Calculated properties

At the DFT-r2SCAN level, Ir6Mn2B (space group Fm-3m, No. 225) shows a plasma frequency ω_p of 3.96 eV, a v_F,rms of 3.46 ×10⁵ m/s and a bulk resistivity × electron mean free path of 12.1 ×10⁻¹⁶ Ω m².
At the DFT-r2SCAN level, fergusonite-type TaEuO4 shows a Ta-site V_zz of -23.4 ×10²¹ V/m², an asymmetry parameter η of the Ta EFG tensor of 0.09, an absolute value of eQV_zz/h at the tantalum nucleus of 1795 MHz and a highest ν_NQR(Ta) of 384 MHz.
At the DFT-HSE06 level, Ir2SnNa2S6 (space group C2/m, No. 12) shows a calculated band gap of 2.71 eV.
At the r2SCAN+rVV10 shifted to the HSE06 gap level, Ga2CdI2Br2 (space group C2/m, No. 12) shows an index of refraction at 589 nm for light polarized 55° from the c-axis of 2.51, a refractive index for 589 nm light polarised at an angle of 25° to the a-axis of 2.59 and a refractive index n_b at 589 nm of 2.61.